Computed values

near-interface Ga dangling bond (N3 backbonds) + OH, SiO$_2$ on polar Al$_{0.25}$Ga$_{0.75}$N (0.5 Å into the Al0.25Ga0.75N from interface 1, the metal face, (0001), of Al0.25Ga0.75N against SiO2) was studied in DFT (r2SCAN) (remark: one site in one model; shallow levels aren't counted; a lower structure may be missing; the passivant also bonds to other atoms), where its equilibrium defect charge state across the full band gap of Al$_{0.25}$Ga$_{0.75}$N equals 0.00 e. Mg on Ga's site with added H near the interface of Si3N4 on the polar faces of Al0.25Ga0.75N (3.1 Å into the Al0.25Ga0.75N from interface 1, the metal face, (0001), of Al0.25Ga0.75N against Si3N4) was studied in DFT (r2SCAN) (remark: one site in one model; shallow levels aren't counted; its depth differs with its charge), where its equilibrium defect charge state across the full band gap of Al$_{0.25}$Ga$_{0.75}$N equals 0.00 e.